Simulation summary

MACE-MPA-0 (machine-learned potential) gives MnFe2Pt in R-3m (remark: not the ground state) a lowest optical phonon at the zone centre (negative if imaginary) of 60.46 cm⁻¹.